compound; case; theory; remark; shortest bond from adsorbate Sn to surface Ti [Å]; shortest bond from adsorbate C to surface Ti [Å]; shortest bond from adsorbate N to surface Ti [Å]; shortest bond from adsorbate H to surface Ti [Å]
Sn(NMe2)4 adsorbed on bare TiN(111), ending in Ti; coverage 1.08 per nm², reacted: split into SnC6H16N3 (on Ti), C2H6N (on Ti) and 2 × H (on Ti), 1 Sn-N and 2 C-H bonds opened; r²SCAN+rVV10; "the slab's magnetism is unchecked; the slab's magnetism is probably much exaggerated"; 2.61; 2.31; 2.14; 1.93